Calculated properties

LDA predicts that 4Hc-tantalum diselenide (remark: doubtful) has a density of states within about 0.4 eV of the Fermi level of 0.662 states/eV per atom.
PBEsol predicts that rhombohedral NaCrSe2 in R-3m, no. 166 has a largest spin moment on one atom of 2.822 μB. Experimentally, it has an ordered moment of 2.36 μB (for Cr, powder neutron diffraction).
PBE0@PBE gives the CuPt-ordered GaP0.5As0.5(11-20) surface (3.9 Å film) an ionization energy of 6.14 eV.
PBE predicts that Cu substituting for Ir in IrPd2 in P-3m1 (1 in 9) has a substitution energy of -0.15 eV.